Q: What does r2SCAN+rVV10 give for trigonal InTeBr (P3m1)?
A: The volumetric mass density is 4.83 g/cm3, the formation energy with respect to competing phases is 37 meV/atom and the cohesive energy of the solid is 2.86 eV/atom.